* bare GaN(10-10), surface Ga atom (bonded to 3 N, and to O of the adsorbate; 0.1 Å above the adsorbate-free surface's top heavy atom) beside reacted iPrOH (split into C3H7O (on Ga) and H (on N)), coverage 1.01 per nm²: PBEsol ΔSCF on r²SCAN+rVV10 geometries (remark: its lab check passed, but had no case like this; other products may be lower) gallium 2p3/2 core-electron binding energy shift (ΔCEBE) from the same level in the substrate 0.13 eV